Computed values

AlHf (Cmcm), random distribution of Al on the Hf sublattice, 6.2 per 100 lattice sites, or 12% of the Hf sites by PBEsol → typical Hf–Hf nearest-neighbor distance 3.12 Å, typical separation of Hf from its nearest Al neighbour 2.83 Å, typical Al–Al nearest-neighbor distance 2.62 Å
gaseous GaBr3(thf), thf: tetrahydrofuran by PBE0-D3(BJ) → shortest Ga-Br distance, centre to ligand 2.286 Å, d_max(Ga-Br), center to ligand 2.304 Å, Ga-O internuclear separation (center-ligand) 2.016 Å, IAO atomic charge at the Ga centre 0.62 e, q(Ga) of the central atom from Bader analysis 1.53 e
amorphous Ga-Zn-O with Ga:Zn = 5:1, Ga atom (bonded to 5 O; 2.61 Å from the defect) at an O vacancy holding two H (charge 0; as two H on metals; the missing O was bonded to 2 Ga and 2 Zn; nearest metals Zn at 1.8 Å, Ga at 2.0 Å, Ga at 2.1 Å, Zn at 2.3 Å and Ga at 3.3 Å) by LAK on r²SCAN geometries (remark: such values missed their lab check; a learned potential made the glass) → ⁷¹Ga QCC (C_Q) 23.6 MHz
Si, substitutional vanadium atom, charge -1, spin 1, about Td symmetry, nucleus: V with 4 Si at 2.44 to 2.45 Å, part of the defect and with the most spin by HSE06 → local spin population from Voronoi analysis 2.235 electrons, s contribution to the site's PAW-sphere spin magnetisation 0.025 electrons, d-orbital spin population in the atom's PAW sphere 2.020 electrons
splitting of a free PO2Br molecule into neutral PO2 and Br fragments by r²SCAN-D4//ωB97X-D3(BJ) (remark: not checked against measurements) → dissociation energy at 0 K 2.84 eV
slab model of the monoclinic Hf0.5Zr0.5O2 (100) surface (P21/c, free-standing, 6 cation layers), Hf and Zr in alternate planes, with 4 H2O taken up on each face per 27 Å² cell by LDA on r²SCAN+rVV10 geometries (remark: the same calculation in r2SCAN+rVV10 missed its lab check) → γ_surf (mean of both faces, relative to the crystal and free H2O at 0 K) -1.68 J m-2, E_ads per H2O on the clean slab (negative if exothermic) -1.540 eV
isolated As⁰–Tc⁰ atom pair, lowest electronic state found, spin-unrestricted by scalar-relativistic ωB97M-V (remark: unlike r2SCAN's) → number of spin-up minus spin-down electrons with the atoms 0.3 Å apart 2, number of spin-up minus spin-down electrons with the atoms 1.3 Å apart 0.00, number of spin-up minus spin-down electrons with the atoms 2 Å apart 2, number of spin-up minus spin-down electrons with the atoms 2.2 Å apart 2
dissociative electron capture by gaseous MgF(OH) to give Mg(OH) + F⁻ by CCSD(T)//ωB97X-D3(BJ) (remark: not checked against measurements) → thermodynamic threshold energy at 0 K 2.76 eV